orthorhombic BaYCuS3 in Cmcm, hole transport; HSE06+SOC; (PF/τ)_max (300 K, abs(S) ≥ 100 μV/K): 9.0 ×10¹⁰ W/(m K² s)
In2TeS2 in I41md, Te 3d core level, reference: NiTe2, in space group 164; DFT-r2SCAN; electron binding energy with the valence band edge Ev taken as zero: 571.83 eV; XPS binding energy shift: -0.79 eV; initial-state contribution to the core-level shift: -1.92 eV; screening contribution to the core-level shift: 1.13 eV
C54 RuAl2, hole transport; r²SCAN+SOC (remark: The undoped crystal's own electrons and holes change the coefficient by 10 μV/K or more up to 10¹⁸ per cm³ at 300 K, up to 10¹⁹ at 600 K and up to 10¹⁹ at 900 K, and the second set's often at heavier doping and lower temperature too. Those values hang on the gap, and on giving electrons and holes the same relaxation time. HSE06 gives these bands a gap of 0.58 eV); S at carrier concentration 1e+18 cm⁻³ and T = 300 K: 253 μV/K; S at carrier concentration 1e+19 cm⁻³ and T = 300 K: 141 μV/K; S at carrier concentration 1e+20 cm⁻³ and T = 300 K: 39 μV/K
monoclinic BaPt4As6 in C2/c; r²SCAN+SOC (remark: The undoped crystal's own electrons and holes change the coefficient by 10 μV/K or more up to 10¹⁸ per cm³ at 600 K and up to 10¹⁹ at 900 K, and the second set's often at heavier doping and lower temperature too. Those values, of which some even have their sign reversed, hang on the gap, and on giving electrons and holes the same relaxation time. r2SCAN usually makes a gap too narrow. HSE06 gives these bands a gap of 0.64 eV); undoped electrical conductivity normalised by relaxation time τ (third principal axis, 300 K): 0.00028 ×10¹⁸ per Ω m s; undoped electrical conductivity normalised by relaxation time τ (third principal axis, 600 K): 0.064 ×10¹⁸ per Ω m s; undoped electrical conductivity normalised by relaxation time τ (third principal axis, 900 K): 0.49 ×10¹⁸ per Ω m s
marcasite-type ruthenium diarsenide; DFT-r2SCAN; electronic part of the relative permittivity (εel): 19.8; ε_ionic: 11.9; refractive index: 4.45; birefringence: 0.750; normal-incidence reflectance below the band gap: 0.400; high-frequency polarizability α∞: 10.4 Å³ per formula unit
O3-sodium chromium oxide, for T = 300 K; r²SCAN+U; median group velocity of heat-carrying phonons along the direction of highest thermal conductivity: 3.2 km s⁻¹; median lifetime of heat-carrying phonons along the direction of highest thermal conductivity: 5.7 ps
rhombohedral SrCr2SnO6 in R3; r²SCAN+U and HSE06; 11 component of the elastic stiffness tensor in Voigt notation: 319 GPa; 12 component of the elastic stiffness tensor in Voigt notation: 136 GPa; 13 component of the elastic stiffness tensor in Voigt notation: 103 GPa; 33 component of the elastic stiffness tensor in Voigt notation: 237 GPa; 44 component of the elastic stiffness tensor in Voigt notation: 91.2 GPa; 14 component of the elastic stiffness tensor in Voigt notation: -2.5 GPa
monoclinic CoMnSeO6 in C2/c, for T = 600 K; r²SCAN+U; median heat-carrier speed in the least thermally conductive direction: 2.4 km s⁻¹; median lifetime of heat-carrying phonons along the direction of lowest thermal conductivity: 5.3 ps
trigonal SrMnTeO6 in P312; r²SCAN+U and HSE06; static dielectric constant ε0: 10.1
hexagonal dipotassium disulfide (K2S2) in P-62m, for T = 300 K; r²SCAN+rVV10; lattice thermal conductivity κL: 1.8 W m⁻¹ K⁻¹; lattice thermal conductivity κl in the absence of isotopic disorder: 1.8 W m⁻¹ K⁻¹; κ_lat (grain size 100 nm): 1.5 W m⁻¹ K⁻¹; lattice contribution to the thermal diffusivity: 1.4 mm²/s; volumetric heat capacity at constant volume: 1.31 MJ/(m³ K); heat-capacity-weighted relative anharmonic linewidth (% of phonon frequency): 3.6
monoclinic AsSeS in C2/m; HSE06+SOC; thermopower S (undoped, T = 600 K): -105 μV/K; thermopower S (undoped, T = 900 K): -90 μV/K
rhombohedral Mo2Sb2O11 in R-3m, CB electrons; HSE06+SOC; S at carrier concentration 1e+18 cm⁻³ and T = 300 K: -542 μV/K; S at carrier concentration 1e+19 cm⁻³ and T = 300 K: -344 μV/K; S at carrier concentration 1e+20 cm⁻³ and T = 300 K: -149 μV/K; S at carrier concentration 1e+21 cm⁻³ and T = 300 K: -46 μV/K